Q: What does r2SCAN+rVV10 give for NbCrS5 (P21/m)?
A: The magnetisation is 0.24 T and the spin polarisation at Fermi level is 54 %.

Q: What does r2SCAN+rVV10 give for V8MgO20 (Pm)?
A: The magnetisation is 0.066 T and the spin polarisation at Fermi level is 100 %.

Q: What does DFT-r2SCAN give for AuNi4Gd (F-43m)?
A: The magnetisation is 0.77 T and the spin polarisation at Fermi level is 74 %.

Q: What does DFT-r2SCAN give for ZnCr3S6O24 (R3)?
A: The magnetisation is 0.22 T and the spin polarisation at Fermi level is 100 %.

Q: What does DFT-r2SCAN give for Cr2P5O16 (P2/c)?
A: The magnetisation is 0.19 T.

Task: estimate the r2SCAN+U result for NbNiCa2O6 (P21/m).
Answer: magnetisation 0.10 T and spin polarisation at Fermi level 100 %

Q: What does r2SCAN+rVV10 give for NiCa (R-3m)?
A: The magnetisation is 0.027 T and the spin polarisation at Fermi level is 30 %.

Q: What does DFT-r2SCAN give for Sr2MnReO6 (P21/c)?
A: The magnetisation is 0.34 T and the spin polarisation at Fermi level is 6 %.
In experiments on Sr2MnReO6 (P21/c), the saturation moment per atom is 0.28 μB (double perovskite, 4.2 K, at 5 T).

Q: What does r2SCAN+U+rVV10 give for Mn3NaCl8 (C2/m)?
A: The magnetisation is 0.59 T and the spin polarisation at Fermi level is 100 %.

Task: estimate the r2SCAN+rVV10 result for RhBa6N2 (C2/m).
Answer: magnetisation 0.017 T and spin polarisation at Fermi level 18 %

Q: What does DFT-r2SCAN give for rutile VO2 (P42/mnm)?
A: The magnetisation is 0.40 T and the spin polarisation at Fermi level is 100 %.

Task: estimate the DFT-r2SCAN result for V3Te4 (C2/m).
Answer: magnetisation 0.48 T and spin polarisation at Fermi level 98 %

Q: What does DFT-r2SCAN give for IrNiF6 (P-31c)?
A: The magnetisation is 0.37 T.

Task: estimate the r2SCAN+U+rVV10 result for MnPtCl6 (C2).
Answer: magnetisation 0.31 T